| Crystal | Space group | Case | Theory | Remark | E_vac − E_F [eV] | expt. |
|---|---|---|---|---|---|---|
| Cu3Au-type PtNi3 (111) surface | - | slab thickness = 8.3 Å | GGA-PBEsol | - | 5.35 | - |
| LiAl3 | - | (111) slab, ~12 Å thick | GGA-PBEsol | - | 4.05 | - |
| AuAg | - | (11-20) film, about 7 Å thick | GGA-PBE | - | 4.68 | - |
| MnSb | - | (10-10) slab, t ≈ 10 Å, outermost Sb atoms replaced with As | r²SCAN | - | 4.71 | - |
| ZrSi2 | - | (110) slab, t ≈ 7 Å, outermost Zr atoms replaced with Ta | revPBE | - | 3.74 | - |
| ReSTe | F-43m | (001) surface, 10.0 Å film | GGA-PBE | - | 4.60 | - |
| CaPd2As2 | I4/mmm | (100) surface, 6.4 Å film | GGA-PBEsol | - | 4.12 | - |
| NbWO4 | - | (100) film, about 11 Å thick ({110} on the underlying tetragonal axes), with S for the outermost O | GGA-PBE | - | 4.91 | - |
| Hf2ZrSe4Te2 | C2/m | sheet, 1 layer | optB88-vdW | - | 5.11 | - |
| white tin (Sn) | - | (110) face, slab thickness = 4.2 Å | WC | - | 4.47 | Sn (I41/amd): work function = 4.35 eV |
| ordered RuP0.5As0.5 (010) surface | No. 26 | slab thickness = 6.5 Å | GGA-PBE | - | 4.19 | - |
| rhombohedral Bi (11-20) surface | No. 166 | slab thickness = 13.6 Å | PBE+D3(BJ) | - | 4.04 | Bi (R-3m): work function = 4.4 eV (average of many determinations) |
| TeSe | P4/mmm | (110) surface, 8.6 Å film | GGA-PBEsol | - | 4.48 | - |
| Co2NiSi6 (100) surface | No. 139 | slab thickness = 7.5 Å | r²SCAN | - | 5.12 | - |
| PdNiSi | P-62m | (10-10) surface, 21.3 Å film | GGA-PBEsol | - | 4.66 | - |
| CoRhAl4 (11-20) surface | No. 166 | slab thickness = 8.1 Å | WC | - | 4.51 | - |
| BeOs2Si | - | (110) slab, approximately 8 Å thick, indexed in the unit cell of the ordered structure | vdW-DF-cx | - | 5.15 | - |
| FeSb2 (001) surface | No. 58 | slab thickness = 6.2 Å | PW91 | doubtful | 4.09 | - |
| MgSn | - | (100) slab, approximately 11 Å thick, indexed in the unit cell of the ordered structure | PBEsol+D3(BJ) | - | 3.83 | - |
| NiSnSb2 (11-20) surface | No. 160 | slab thickness = 8.4 Å | GGA-PBEsol | - | 4.22 | - |
| ordered Hf0.5Ti0.5Ge (010) surface | No. 38 | slab thickness = 5.7 Å | GGA-PBEsol | - | 4.11 | - |
| GeSb2Te4 | - | Si_Sb center (site 1 of 2) in a sheet, 1 in every 8 substituted | GGA-PBE | doubtful | 4.95 | - |
| ScAuGe (10-10) surface | No. 186 | slab thickness = 14.9 Å | r²SCAN | - | 4.89 | - |
| Pt3Au2Cu (100) surface | No. 12 | slab thickness = 17.0 Å | GGA-PBEsol | - | 5.39 | - |
| MgFeF4 (010) surface | No. 65 | slab thickness = 3.4 Å | GGA-PBEsol | - | 3.31 | - |
| B20 CoSi | P213 | (001) surface, 6.6 Å film | GGA-PBEsol | - | 4.58 | CoSi (P213): work function = 4.87 eV (polycrystal) |
| YFe2Si2 | I4/mmm | (100) surface, 9.8 Å film | GGA-PBE | doubtful | 4.35 | - |
| TiTaSi4 (110) surface | No. 22 | slab thickness = 8.3 Å | GGA-PBE | - | 4.21 | - |
| IrRhAl2 (110) surface | No. 123 | slab thickness = 6.3 Å | GGA-PBEsol | - | 4.97 | - |
| TiH2 | - | (111) slab, t ≈ 8 Å, outermost H atoms replaced with Cl | GGA-PBE | - | 3.80 | - |
| vacancy-ordered double perovskite Cs2MoCl6 (111) surface | No. 225 | slab thickness = 18.4 Å | GGA-PBE | - | 5.00 | - |
| fully lithiated graphite (LiC6) | - | (10-10) face, slab thickness = 7.5 Å | GGA-PBE | - | 5.52 | - |